Simulation summary

Zr2Ti3N5 (Immm)
functional: PET-OMat-S (machine-learned potential)
remark: without LO-TO splitting
highest-frequency Γ mode without LO–TO splitting: 559 cm⁻¹

AgAu5 (#65), palladium-for-silver substitution, substituted fraction x = 1/6
functional: DFT (r2SCAN)
length of lattice vector a: 4.150 Å
length of lattice vector b: 12.48 Å
c-axis lattice parameter: 4.034 Å
average distance from the dopant site to its 12 nearest neighbors: 2.890 Å
atomic volume change ΔΩ/Ω0: -0.339 %

ordered Ta0.2Nb0.8(001) slab (#87), 6.5 Å thick
functional: DFT-PBEsol
γ_surf: 2.88 J m-2

L21 AlCu2Ti
functional: DFT-PBEsol
N(E) within ~0.4 eV of EF: 0.471 states/eV per atom

YB(100) slab (#63), 7.0 Å thick
functional: DFT (r2SCAN)
vacuum work function: 3.81 eV

Bi2RbCsO5 (#1)
functional: AM05
E_f: -1.22 eV per atom

CuCdHgAlSe4 (I-4)
functional: MACE-MPA-0 (machine-learned potential)
Hill-averaged shear modulus GH: 17.48 GPa
E_VRH: 46.82 GPa
c11: 63.86 GPa
c12: 42.63 GPa
c13: 41.99 GPa
c33: 57.75 GPa

TaSe2H (#160), sheet, 2L
functional: DFT (LDA)
IP: 5.72 eV

Sr2AuCu3Sn4 (P-4m2), neutral Sn vacancy (site 1 of 3), 30-atom cell
functional: r2SCAN+SOC
N(E) within ~0.4 eV of EF: 0.403 states/eV per atom

GaIn2NSb2(11-20) slab (#156), 8.2 Å thick
functional: r2SCAN+D3(BJ)+SOC
electron affinity χ: 4.42 eV

Co6BPb2 (#225)
functional: DFT-PBEsol
N(E) within ~0.4 eV of EF: 1.313 states/eV per atom
spin polarization P close to the Fermi level: -36.84 %
Hill-averaged shear modulus GH: 80.25 GPa
E_VRH: 211.5 GPa
c11: 280.2 GPa
c12: 150.3 GPa

Sc2Pt9Ni (P4/mmm), Au substituting for Pt (site 1 of 4), 1 in 18
functional: DFT (r2SCAN)
remark: doubtful
total spin magnetic moment of the cell: 3.543 Bohr magnetons
max. atomic spin moment ms: 1.028 Bohr magnetons